Calculated properties

1T-HfS2 [P-3m1], interstitial N / HSE / shortest N–S bond length, q = +1 1.62 Å / shortest N–S bond length, q = 0 1.65 Å / shortest N–S bond length, q = -1 1.69 Å